Computed values

At the DFT (r2SCAN) level, the (116) facet of SrRh₂As₂ in I4/mmm shows a work function of 3.5 eV.
According to DFT-PBEsol, the (0001) facet of Mg₅Rh₂ in P6₃/mmc has a work function of 3.4 eV.
At the r²SCAN+rVV10 level, the (213̄0) facet of Th₅CoSb₃ in P6₃/mcm shows a work function of 3.7 eV.
According to DFT (r2SCAN), the (001) surface of Y4ZrN5 in I4/m has a work function of 1.8 eV.
At the DFT (r2SCAN) level, the (001) facet of Mg₅Ag₃ in I4/mcm shows a work function of 3.7 eV.
At the r²SCAN+rVV10 level, the (021) facet of Hf₂CuSi₄ in Cmcm shows a work function of 4.7 eV.
According to DFT (r2SCAN), the (10-10) surface of Y3InN2 in P63/mmc has a work function of 2.9 eV.
At the DFT (r2SCAN) level, the (103) facet of TiTcSn₄ in I4/mcm shows a work function of 4.1 eV.
At the DFT (r2SCAN) level, the (311) facet of Mn₂Ir in Cmmm shows a work function of 4.8 eV.
At the DFT (r2SCAN) level, the (201) facet of Zr₈O₃N in C2/m shows a work function of 3.5 eV.
At the DFT (r2SCAN) level, the (001) facet of Hf₂SiAs₃ in P4̄m2 shows a work function of 5.4 eV.
According to r²SCAN+rVV10, the (110) surface of AgPd3S4 in P42/m has a work function of 5.7 eV.
According to DFT (r2SCAN), the (010) facet of Fe₂Pd₅ in C2/c has a work function of 4.7 eV.
At the DFT (r2SCAN) level, the (301) facet of Ti₂ReB₂ in P4/mbm shows a work function of 4.1 eV.
According to DFT (r2SCAN), the (301) facet of Nb₇Mo₂ in Immm has a work function of 4.5 eV.
At the DFT (r2SCAN) level, the (321) facet of Co₅Si₂B in I4/mcm shows a work function of 4.7 eV.
According to r²SCAN+rVV10, the (101̄4) facet of beta-molybdenum diboride has a work function of 4.8 eV.
At the DFT (r2SCAN) level, the (12-32) surface of Cu3RuO6 in R-3 shows a work function of 5.9 eV.
At the DFT (r2SCAN) level, the (011) facet of alpha-niobium subcarbide in Pnma shows a work function of 3.8 eV.
According to DFT (r2SCAN), the (11-21) surface of YCo5 in P6/mmm has a work function of 4.0 eV.
According to DFT (r2SCAN), the (105) facet of CsPt₂P₂ in I4/mmm has a work function of 3.1 eV.
According to DFT (r2SCAN), the (101) facet of dihafnium nitride (Hf₂N) in P4₂/mnm has a work function of 3.3 eV.
At the DFT (r2SCAN) level, the (0001) surface of Sc2Ni3Be in P63/mmc (no spin) shows a work function of 3.0 eV.
At the DFT (r2SCAN) level, the (001) surface of Y3U2Ru4 in C2/m shows a work function of 3.4 eV.